Simulation summary

Within r2SCAN+rVV10, the AlFe2 (100) surface in I4/mmm, tetragonal (4.3-Å-thick slab) (remark: doubtful: it includes the strain energy of another functional's geometry) is found to have an E_surf of 2.50 J/m2.
Within PET-OMat-S (machine-learned potential), the Co8V5 (10-11) surface in R-3m, rhombohedral (3.9-Å-thick slab) is found to have an E_surf of 2.73 J/m2.
Within BLYP, the Ni3Ta2 (100) surface in P4/nmm, tetragonal (7.8-Å-thick slab) (remark: doubtful: it includes the strain energy of another functional's geometry) is found to have an E_surf of 2.45 J/m2.
the ZnNiHf2N (100) surface in P4/nmm, tetragonal (11.9-Å-thick slab) was studied in DFT (PBEsol), where its E_surf equals 1.80 J/m2.
the Ti4C3Bi (11-20) surface in R-3m, rhombohedral (4.7-Å-thick slab) was studied in HSE06 hybrid DFT (remark: doubtful: it includes the strain energy of another functional's geometry), where its E_surf equals 2.52 J/m2.
Within DFT (PBEsol), the (010) surface of HfZrN2 in Pmmn (9.0 Å film) is found to have an E_surf of 1.75 J/m2.
the beta-dichromium nitride (10-10) surface (4.1-Å-thick slab) was studied in MACE-MPA-0 (machine-learned potential), where its E_surf equals 2.30 J/m2.
Within DFT (PBEsol), the (110) surface of Ni2CuAl3 in P4/mmm (6.1 Å film) is found to have an E_surf of 1.61 J/m2.
Within DFT (PBEsol), the Rh3V2Mg (110) surface in P4/mmm, tetragonal (8.0-Å-thick slab) is found to have an E_surf of 2.19 J/m2.
Within PET-OMat-S (machine-learned potential), the GaAg2Ca (10-10) surface in R-3m, rhombohedral (7.8-Å-thick slab) is found to have an E_surf of 0.61 J/m2.
The (010) surface of IrNi5Zn6 in Cmmm (6.1 Å film) was studied in HSE12s (remark: doubtful: it includes the strain energy of another functional's geometry), where its E_surf equals 1.64 J/m2.
the Zn3Ni2Nb (101) surface in P4/mmm, tetragonal (10.9-Å-thick slab) was studied in DFT-LDA (remark: doubtful: it includes the strain energy of another functional's geometry), where its E_surf equals 2.77 J/m2.